Calculated properties

Compound & System & Functional & Remark & Specific surface energy (mean of both faces, relative to the equally strained crystal) [J/m^2] & Energy relative to the unstrained bulk monoclinic (P21/c) phase [meV per cation] & E_bulk(parent crystal, same strain) − E_bulk(monoclinic P21/c, unstrained) [meV per cation] \\
\hline
slab model of the antipolar orthorhombic Pbca HfO2 (211) surface (free-standing, 5 cation layers) & indices based on a 10.0 × 5.2 × 5.0 Å unit cell, -1.5% in-plane biaxial strain, no adsorbates & one-shot HSE06 on r²SCAN+rVV10 orbitals and geometries & not checked against measurements & 1.15 & 392.4 & 81.1 \\